DFT results

r2SCAN+rVV10 gives the etch step (*O)3Ge(OH) + HF(g) + H2O(g) → (*O)3GeF + H2O(g) + H2O(g) (HF replacing OH, with H2O as the proton's relay; Ge in place of the reacting Si atom) on hydroxylated (101) face of α-cristobalite (SiO₂) bearing 4.9 Q³ silanols per nm² (simulation box with 1.63 nm² in-plane area) (remark: not checked against measurements) an E_coads (both molecules before reaction, negative when bound) of -1.37 eV, an E_rxn (non-interacting products minus non-interacting reactants) of -0.09 eV, a relative energy of the adsorbed product state (separated reactants = 0) of -1.20 eV and an E_des (both gaseous products together) of 1.11 eV.
rev-vdW-DF2//r2SCAN+rVV10 gives the etch step (*Si)(*SiH)2SiF + HF(g) + NH3(g) → (*Si)(*SiH)SiF2 + *SiH2 + NH3(g) (HF breaking the Si-Si chain bond, with NH3 as the proton's relay) on Si(110), with one H on each top Si atom (1.25 nm² cell) (remark: not checked against measurements) an E_coads (both molecules before reaction, negative when bound) of -0.96 eV, an E_rxn (non-interacting products minus non-interacting reactants) of -0.27 eV, a relative energy of the adsorbed product state (separated reactants = 0) of -0.58 eV and a desorption energy of the gas-phase product of 0.31 eV.
rev-vdW-DF2//r2SCAN+rVV10 gives the etch step (*Ge)2GeF2 + HF(g) + NH3(g) → (*Ge)GeF3 + *GeH + NH3(g) (HF breaking the Ge-Ge back bond, with NH3 as the proton's relay; once the site has reacted with 1 HF) on (111) surface of germanium with every outermost atom terminated by a single hydrogen atom (simulation box with 1.25 nm² in-plane area) (remark: not checked against measurements) an E_coads (both molecules before reaction, negative when bound) of -1.08 eV, an E_rxn (non-interacting products minus non-interacting reactants) of 0.02 eV, a relative energy of the adsorbed product state (separated reactants = 0) of -0.26 eV and a desorption energy of the gas-phase product of 0.28 eV.
RPBE//r2SCAN+rVV10 gives the etch step *GaCl2 + *N + HF(g) + HF(g) → *GaCl2-F + *N-H + HF(g) (HF splitting its H-F bond over GaCl2 and N, with a second HF as the proton's relay) on GaN(0001), with three Cl for every four top Ga atoms (periodic surface cell, 1.05 nm² in area) (remark: not checked against measurements; the polar slab has an unscreened field) an E_coads of both molecules before reaction (negative if bound) of 0.29 eV.